First-principles data

crystal  symmetry  theory  result
PdAg2F5  No. 71  r2SCAN  elastic tensor component C11 186 GPa; elastic tensor component C12 55.3 GPa; elastic tensor component C13 34.1 GPa; elastic tensor component C22 99.8 GPa; elastic tensor component C23 35.2 GPa; elastic tensor component C33 86.1 GPa
Cu3BaSi  No. 129  r2SCAN  spectral reflectance R(λ) at 450 nm 43 %; spectral reflectance R(λ) at 550 nm 51 %; spectral reflectance R(λ) at 633 nm 54 %; spectral reflectance R(λ) at 650 nm 54 %